{"compound": "VFe3N", "space_group": "Pm-3m, no. 221", "method": "PBE", "remark": "doubtful", "ΔEf [eV/atom]": -0.08}
{"compound": "FePd", "space_group": "Pm-3m", "method": "SCAN", "remark": "not the ground state; doubtful: it includes the strain energy of another functional's geometry", "ΔEf [eV/atom]": -0.09}
{"compound": "CaMg2Ni9", "space_group": "R-3m", "method": "PBE", "ΔEf [eV/atom]": -0.17}
{"compound": "YScAl2N4", "space_group": "R-3m, no. 166", "method": "PBEsol", "ΔEf [eV/atom]": -1.51}